transition-state theory on optB88-vdW//r2SCAN+rVV10 run on a-Si3N4 with 4.3 NH2/nm² and 4.3 NH/nm², reaction N-H* + SiMe3(NEt2) → N-SiMe3* + HNEt2 (SiMe3(NEt2) = (diethylamino)trimethylsilane), surface cell area 1.16 nm², p = 10 Pa (remark: r2SCAN+rVV10 missed its lab check on sticking probabilities; its edge-sharing tetrahedra may be unusually reactive; one patch of a glass that a learned potential made; the slab has a lower form) finished: log10 of the site-normalized net reaction rate in s⁻¹ at 150 °C, with competing channels neglected = -10.3, log10 of the site-normalized net reaction rate in s⁻¹ at 250 °C, with competing channels neglected = -9.0, log10 of the site-normalized net reaction rate in s⁻¹ at 350 °C, with competing channels neglected = -8.1, log10 of the site-normalized net reaction rate in s⁻¹ at 450 °C, with competing channels neglected = -7.4
transition-state theory on HSE06-D3(BJ)//r2SCAN+rVV10 run on amorphous SiO2 film surface with an areal OH density of 4.1/nm², reaction O-H* + InMe3 → O-InMe2* + CH4 (InMe3 = trimethylindium), surface cell area 1.45 nm², p = 10 Pa (remark: r2SCAN+rVV10 missed its lab check on sticking probabilities; one patch of a glass that a learned potential made; the slab has a lower form) finished: log10 of the site-normalized net reaction rate in s⁻¹ at 150 °C, with competing channels neglected = 4.3, log10 of the site-normalized net reaction rate in s⁻¹ at 250 °C, with competing channels neglected = 4.1, log10 of the site-normalized net reaction rate in s⁻¹ at 350 °C, with competing channels neglected = 3.5, log10 of the site-normalized net reaction rate in s⁻¹ at 450 °C, with competing channels neglected = 2.9
transition-state theory on r2SCAN+rVV10 run on amorphous HfO2 film surface with an areal OH density of 6.7/nm², reaction O-H* + HfCp(NMe2)3 → O-Hf(C5H5)(NMe2)2* + HNMe2 (HfCp(NMe2)3 = (cyclopentadienyl)tris(dimethylamido)hafnium) at a full inhibitor layer of aniline (bound by aniline + OH* → C6H6N* + H2O; 4.2 per nm²), surface cell area 1.19 nm², p = 10 Pa (remark: not checked against measurements; a spectator ligand has slipped on or left its metal; a surface atom is drawn up, over an unknown barrier; an unconfirmed saddle; one patch of a glass that a learned potential made; with estimated vibrations) finished: log10 of the site-normalized net reaction rate in s⁻¹ at 150 °C, with competing channels neglected = -27.3, log10 of the site-normalized net reaction rate in s⁻¹ at 250 °C, with competing channels neglected = -23.5, log10 of the site-normalized net reaction rate in s⁻¹ at 350 °C, with competing channels neglected = -20.9
transition-state theory on r2SCAN+rVV10 run on bare Mo(110), reaction [C4H7O]* + Mo(CO)6 → [C4H7O]Mo(CO)5* + CO at a full inhibitor layer of butanal (bound by butanal → C4H7O* + ½ H2; 5.9 per nm²), 1.54 nm² cell, gas at 10 Pa (remark: not checked against measurements; from a constrained structure, not a true saddle; the final products' energy is unknown; with estimated vibrations) finished: log10 of the site-normalized net reaction rate in s⁻¹ at 150 °C, with competing channels neglected = -47.3, log10 of the site-normalized net reaction rate in s⁻¹ at 250 °C, with competing channels neglected = -38.9, log10 of the site-normalized net reaction rate in s⁻¹ at 350 °C, with competing channels neglected = -33.2
transition-state theory on optB88-vdW//r2SCAN+rVV10 run on bare W(110) surface, reaction HexSH → C6H13S* + H* (by S-H scission; HexSH = hexanethiol), surface cell area 1.13 nm², p = 10 Pa (remark: r2SCAN+rVV10 missed its lab check on sticking probabilities; an upper limit; no saddle was found) finished: log10 of the site-normalized net reaction rate in s⁻¹ at 150 °C, with competing channels neglected = 4.4, log10 of the site-normalized net reaction rate in s⁻¹ at 250 °C, with competing channels neglected = 4.3, log10 of the site-normalized net reaction rate in s⁻¹ at 350 °C, with competing channels neglected = 4.3, log10 of the site-normalized net reaction rate in s⁻¹ at 450 °C, with competing channels neglected = 4.3
transition-state theory on r2SCAN+rVV10 run on bare Ru(0001) surface, reaction Ta(NMe2)5 → Ta(NMe2)4* + NMe2* (Ta(NMe2)5 = pentakis(dimethylamido)tantalum) at a full inhibitor layer of bis(dimethylamino)dimethylsilane (bound by SiMe2(NMe2)2 → SiC6H17N2* + ½ H2; 1.9 per nm²), less one molecule per cell,, surface cell area 1.57 nm², p = 10 Pa (remark: not checked against measurements; an unconfirmed saddle; the inhibitors move aside, over an unknown barrier; the product can fall back, so it assumes a further step that takes 1 s; with estimated vibrations) finished: log10 of the site-normalized net reaction rate in s⁻¹ at 150 °C, with competing channels neglected = -3.0, log10 of the site-normalized net reaction rate in s⁻¹ at 250 °C, with competing channels neglected = -5.7, log10 of the site-normalized net reaction rate in s⁻¹ at 350 °C, with competing channels neglected = -7.8
transition-state theory on r2SCAN+rVV10 run on a-Al2O3 with 7.2 OH groups per nm² after chemisorption of Ru(PhEt)(Et-chd) at a surface O-H site to form O-Ru(PhEt)(Et-chd·H)*, reaction Ru(PhEt)(Et-chd·H)* + H2 → RuH(PhEt)* + Et-chd·H2, surface cell area 1.11 nm², p = 10 Pa (remark: not checked against measurements; a higher saddle may lie on the way; a lower path may exist; its electronic state is in doubt; one patch of a glass that a learned potential made; the slab has a lower form; with estimated vibrations) finished: log10 of the site-normalized net reaction rate in s⁻¹ at 150 °C, with competing channels neglected = -13.4, log10 of the site-normalized net reaction rate in s⁻¹ at 250 °C, with competing channels neglected = -10.1, log10 of the site-normalized net reaction rate in s⁻¹ at 350 °C, with competing channels neglected = -7.9, log10 of the site-normalized net reaction rate in s⁻¹ at 450 °C, with competing channels neglected = -6.2
transition-state theory on r2SCAN+rVV10 run on bare Cu(111) surface, reaction Hf(OiPr)4 → C12H27HfO4* + H* (by C-H scission; Hf(OiPr)4 = tetraisopropoxohafnium) at a full inhibitor layer of aniline (bound by aniline → C6H6N* + ½ H2; 5.4 per nm²), less one molecule per cell,, surface cell area 1.48 nm², p = 10 Pa (remark: not checked against measurements; assumes that the H is carried off; with estimated vibrations) finished: log10 of the site-normalized net reaction rate in s⁻¹ at 150 °C, with competing channels neglected = -12.5, log10 of the site-normalized net reaction rate in s⁻¹ at 250 °C, with competing channels neglected = -10.9, log10 of the site-normalized net reaction rate in s⁻¹ at 350 °C, with competing channels neglected = -9.8
transition-state theory on optB88-vdW//r2SCAN+rVV10 run on bare TiN(100), reaction HfCp2Me2 → Hf(C5H5)2Me* + Me* (HfCp2Me2 = bis(cyclopentadienyl)dimethylhafnium), 1.16 nm² cell, gas at 10 Pa (remark: r2SCAN+rVV10 missed its lab check on sticking probabilities; the product can fall back, so it assumes a further step that takes 1 s) finished: log10 of the site-normalized net reaction rate in s⁻¹ at 150 °C, with competing channels neglected = -10.5, log10 of the site-normalized net reaction rate in s⁻¹ at 250 °C, with competing channels neglected = -11.0, log10 of the site-normalized net reaction rate in s⁻¹ at 350 °C, with competing channels neglected = -11.4, log10 of the site-normalized net reaction rate in s⁻¹ at 450 °C, with competing channels neglected = -11.6